DFT results

[r2SCAN meta-GGA] monoclinic Ga15AlO32H16 [Pm]: crystal density = 5.10 g cm⁻³, formation energy ΔE_cp relative to the most competing phases = 1 meV atom⁻¹, energy of cohesion = 4.50 eV atom⁻¹
[r2SCAN meta-GGA] brownmillerite In2Ba2O5: crystal density = 6.33 g cm⁻³, formation energy ΔE_cp relative to the most competing phases = 1 meV atom⁻¹, energy of cohesion = 4.88 eV atom⁻¹